Within r2SCAN, the (110) surface of As2Ni4Y (space group P4_2/mnm) (no spin) is found to have a γ_surf of 1.5 J m⁻². La2NiCu (space group Fm-3m) was studied in r2SCAN, where its net spin moment equals 0.0 μB/atom. Within r²SCAN+rVV10, As2Ge2S (space group Cc) is found to have a ΔEf of -0.1 eV per atom. Within r²SCAN+rVV10, the (010) surface of BaPt (space group Cmcm) is found to have a γ_surf of 0.5 J m⁻². Within r2SCAN, the (21-31) surface of H2NdPt2 (space group P6/mmm) is found to have a work function φ of 3.9 eV. C paired with Si in Al18Ga18N36 was studied in HSE06 configuration-coordinate curves (equal parabolas), with PBE+U band edges corrected to HSE06, where its hole capture barrier height equals 0.00954 eV. BaSr2Al2Si2 (space group Immm) was studied in r2SCAN, where its atomic volume equals 29 Å³/atom. Within r²SCAN+rVV10, O2Ti(B) (space group C2/m) is found to have a computed Eg of 3.2 eV. When it is measured, the band gap is 3.0 eV (TiO2 (B), n-type). Within PBE, NiAs-type IrSn is found to have a computed Eg of 0.0 eV. Within r2SCAN, TlIF6 (space group R-3) is found to have a DOS effective mass of electrons mde of 3.16 m_0, a minimum directional electron effective mass of 1.34 m_0, a heaviest principal electron mass of 1.54 m_0, a CB to CB+1 separation ΔE at the CBM k-point of 0.42 eV, a density of states effective mass of holes mdh of 1.95 m_0 and an effective hole mass mh* along the direction of smallest mass of 1.36 m_0. N6Nb3Y (space group C2) was studied in r2SCAN, where its ΔEf equals -1.2 eV per atom. NC–Si(NH)–O–Si(NH)–H dimers at −1% strain was studied in VASP (PBE, half hole), where its N 1s BE shift equals -0.53 eV, its ΔBE(Si 2p, left atom) equals 1.53 eV and its ΔBE(Si 2p, right atom) equals 1.36 eV.